Simulation summary

Task: estimate the r2SCAN meta-GGA result for the (10-10) surface of ZrIrP in P-62m (5.5 Å film).
Answer: DOS near EF (about ±0.2 eV) 0.705 states/eV per atom

Q: What does HSE06 hybrid DFT give for the (11-20) surface of Hf2CSe in P63/mmc (8.5 Å film)?
A: The DOS near EF (about ±0.2 eV) is 0.415 states/eV per atom.

Q: What does DFT-LDA give for Cu3In in I4/mmm?
A: The DOS near EF (about ±0.2 eV) is 0.274 states/eV per atom and the mean carrier speed at the Fermi energy is 12.44 10⁵ m/s.

Task: estimate the HSE06 hybrid DFT result for a (010) slab of Zr2AlSi2 in C2/c, no. 15 (t_film = 5.2 Å).
Answer: DOS near EF (about ±0.2 eV) 0.361 states/eV per atom

Task: estimate the DFT (PBEsol) result for the (001) surface of Ag4Al5 in P-1 (13.5 Å film) (remark: doubtful).
Answer: DOS near EF (about ±0.2 eV) 0.308 states/eV per atom

Q: What does r2SCAN meta-GGA give for a (100) slab of Co8Pt3 in C2/m, no. 12 (t_film = 11.7 Å)?
A: The DOS near EF (about ±0.2 eV) is 0.784 states/eV per atom, the degree of spin polarisation around EF is -68.96 % and the maximum site-projected spin moment is 2.179 μ_B.

Q: What does DFT (PBEsol) give for TaMo5 in P-3m1, no. 164?
A: The DOS near EF (about ±0.2 eV) is 0.532 states/eV per atom.

Q: What does DFT (PBEsol) give for the (0001) surface of Pd3Se2 in R32 (5.2 Å film)?
A: The DOS near EF (about ±0.2 eV) is 1.043 states/eV per atom.

Task: estimate the HSE12s result for RuRhAlSi in F-43m, no. 216.
Answer: DOS near EF (about ±0.2 eV) 0.197 states/eV per atom and mean carrier speed at the Fermi energy 3.806 10⁵ m/s

Task: estimate the TASK result for Ti2Ni3Cu in P-3m1, no. 164.
Answer: DOS near EF (about ±0.2 eV) 0.788 states/eV per atom

Task: estimate the r2SCAN meta-GGA result for a (100) slab of FeSb2O6 in P42/mnm, no. 136 (t_film = 7.0 Å).
Answer: DOS near EF (about ±0.2 eV) 0.171 states/eV per atom

Q: What does DFT-LDA give for the (001) surface of NiCu3 in Pmmn (17.2 Å film)?
A: The DOS near EF (about ±0.2 eV) is 0.448 states/eV per atom.

Q: What does r2SCAN meta-GGA give for Ti3MoRu2 in P4/mmm, no. 123?
A: The DOS near EF (about ±0.2 eV) is 0.660 states/eV per atom.

Q: What does r2SCAN meta-GGA give for a (100) slab of MgLaGa2Al in I-4m2, no. 119 (t_film = 4.3 Å)?
A: The DOS near EF (about ±0.2 eV) is 0.598 states/eV per atom.

Task: estimate the rev-vdW-DF2 result for RuPt4Pd in P4/mmm, no. 123.
Answer: DOS near EF (about ±0.2 eV) 1.411 states/eV per atom

Task: estimate the MS-PBEl result for Ru3ZnSi2 in P4/mmm, no. 123.
Answer: DOS near EF (about ±0.2 eV) 0.630 states/eV per atom

Q: What does HSE12 give for a (010) slab of Mg2Y2Cu in Ibam, no. 72 (t_film = 13.5 Å)?
A: The DOS near EF (about ±0.2 eV) is 0.635 states/eV per atom.

Q: What does r2SCAN meta-GGA give for a (100) slab of InAl8 in I4/mmm, no. 139 (t_film = 4.4 Å)?
A: The DOS near EF (about ±0.2 eV) is 0.524 states/eV per atom.

Task: estimate the DFT-LDA result for a (110) slab of MgRuRhSi in F-43m, no. 216 (t_film = 6.3 Å) (remark: doubtful).
Answer: DOS near EF (about ±0.2 eV) 0.733 states/eV per atom

Q: What does OFR2 give for MoRh3Zn2 in P4/mmm?
A: The DOS near EF (about ±0.2 eV) is 0.619 states/eV per atom.

Task: estimate the r2SCAN meta-GGA result for a (110)-oriented slab of ErPd2Sn (thickness ≈ 9 Å, Li substituted for the outermost Er) (remark: doubtful).
Answer: DOS near EF (about ±0.2 eV) 0.678 states/eV per atom and degree of spin polarisation around EF -41.33 %

Task: estimate the r2SCAN+rVV10 result for the (110) surface of V8Co in I4/mmm (12.3 Å film).
Answer: DOS near EF (about ±0.2 eV) 1.080 states/eV per atom

Q: What does HSEsol give for BaMg2AuSi in I4mm, no. 107?
A: The DOS near EF (about ±0.2 eV) is 0.340 states/eV per atom.

Q: What does r2SCAN meta-GGA give for the (100) surface of Ti2Mo2N3 in I4/mmm (6.3 Å film)?
A: The DOS near EF (about ±0.2 eV) is 0.553 states/eV per atom.

Task: estimate the DFT (PBEsol) result for a (110) slab of Hf2MnIn in P4/mmm, no. 123 (t_film = 4.4 Å).
Answer: DOS near EF (about ±0.2 eV) 1.031 states/eV per atom

Task: estimate the optPBE-vdW result for a (100) slab of Co2Ag2Cu3 in C2/m, no. 12 (t_film = 8.5 Å).
Answer: DOS near EF (about ±0.2 eV) 0.736 states/eV per atom, degree of spin polarisation around EF -62.70 % and maximum site-projected spin moment 1.818 μ_B

Task: estimate the DFT (PBEsol) result for a (110) slab of Ca3Zn2Ga in P4/mmm, no. 123 (t_film = 7.6 Å) (remark: doubtful).
Answer: DOS near EF (about ±0.2 eV) 0.855 states/eV per atom

Task: estimate the DFT-LDA result for TiNiSi2 in P4/nmm, no. 129.
Answer: DOS near EF (about ±0.2 eV) 0.733 states/eV per atom

Q: What does vdW-DF2 give for a (11-20) slab of Ti2AgCu3 in P3m1, no. 156 (t_film = 6.7 Å)?
A: The DOS near EF (about ±0.2 eV) is 0.920 states/eV per atom.

Task: estimate the r2SCAN meta-GGA result for a (100)-oriented slab of Rh5Ge3 (thickness ≈ 14 Å, Pd substituted for the outermost Rh).
Answer: DOS near EF (about ±0.2 eV) 0.535 states/eV per atom

Q: What does DFT (PBEsol) give for NbVFe2 in P4/mmm, no. 123?
A: The DOS near EF (about ±0.2 eV) is 1.011 states/eV per atom, the mean carrier speed at the Fermi energy is 2.862 10⁵ m/s, the degree of spin polarisation around EF is -10.79 %, the GH is 87.24 GPa, the Hill-averaged Young's modulus is 233.7 GPa and the elastic modulus C11 is 406.7 GPa.

Task: estimate the SOGGA result for the (010) surface of CaYO4 in Cm (3.7 Å film).
Answer: DOS near EF (about ±0.2 eV) 1.160 states/eV per atom